| Formula | Symmetry | Case | Method | Remark | Result |
|---|---|---|---|---|---|
| PtSrBa | I4mm | with the lattice vectors of BaSrCu | HISS | doubtful | average band velocity magnitude at EF 3.300 10⁵ m/s |
| Ga2LaSb | P4/mmm | - | r2SCAN+SOC | doubtful | average band velocity magnitude at EF 6.117 10⁵ m/s |
| SrGe2Bi | P4/mmm | - | vdW-DF3-opt1 | doubtful | average band velocity magnitude at EF 5.426 10⁵ m/s |
| RhTi2 | I4/mmm | - | SG4 | - | average band velocity magnitude at EF 4.058 10⁵ m/s |
| iron monosilicide | Pm-3m | - | TPSS | - | average band velocity magnitude at EF 1.562 10⁵ m/s |
| indium monoarsenide | P4/nmm | - | rev-vdW-DF2 | - | average band velocity magnitude at EF 4.816 10⁵ m/s |
| ZnAgAl | P-6m2 | - | LDA (VWN) | doubtful | average band velocity magnitude at EF 8.617 10⁵ m/s |
| AgCu | P-3m1 | - | DFT-LDA | doubtful | average band velocity magnitude at EF 11.38 10⁵ m/s |
| SnTi3 | Pm-3m | ε_[111] = +0.5%, uniaxial | WC | doubtful | average band velocity magnitude at EF 1.837 10⁵ m/s |
| L12 Pd3Ti | Pm-3m | -0.75% biaxial strain parallel to (111) | HSE06 hybrid DFT | - | average band velocity magnitude at EF 3.195 10⁵ m/s; strain energy 2.093 meV atom⁻¹; ⟨σ∥⟩ (tension positive) -3.078 GPa |
| PbSnIn2 | I-4m2 | ε_[010] = +2%, uniaxial | PBEsol+D3(BJ) | doubtful | average band velocity magnitude at EF 9.663 10⁵ m/s |
| Mg2ZnIn | Cmmm | - | vdW-DF3-opt1 | - | average band velocity magnitude at EF 10.89 10⁵ m/s |
| NiRhHf2 | P4/mmm | - | vdW-DF-cx | doubtful | average band velocity magnitude at EF 4.048 10⁵ m/s |
| platinum monoboride | P4/nmm | - | AM05 | doubtful: the k-mesh, or the interpolation on it, may be too coarse | average band velocity magnitude at EF 4.275 10⁵ m/s |
| Ga2Zr | P6/mmm | applied [0001]–[11-20] shear of +1.5% | r2SCAN+SOC | doubtful | average band velocity magnitude at EF 4.726 10⁵ m/s |
| CdPt | P4/nmm | - | r2SCAN+SOC | doubtful | average band velocity magnitude at EF 6.671 10⁵ m/s |
| InPd2 | R3m | - | DFT (PBEsol) | doubtful | average band velocity magnitude at EF 6.216 10⁵ m/s |
| GaPdCaBa | R3m | - | TM | doubtful | average band velocity magnitude at EF 2.949 10⁵ m/s |
| AlInSb2 | P4/mmm | - | DFT-LDA | doubtful | average band velocity magnitude at EF 9.133 10⁵ m/s |
| ZnRh2Pt | I4/mmm | - | OFR2 | - | average band velocity magnitude at EF 1.919 10⁵ m/s |
| WC | Fm-3m | on the lattice of TiC | DFT-LDA | doubtful | average band velocity magnitude at EF 7.836 10⁵ m/s |
| Pd2PtZn | P4/mmm | - | DFT-LDA | doubtful | average band velocity magnitude at EF 3.773 10⁵ m/s |
| AlPt3 | P-6m2 | - | SCAN | doubtful | average band velocity magnitude at EF 6.977 10⁵ m/s |
| PbAu | P21/m | - | r2SCAN meta-GGA | doubtful | average band velocity magnitude at EF 9.706 10⁵ m/s |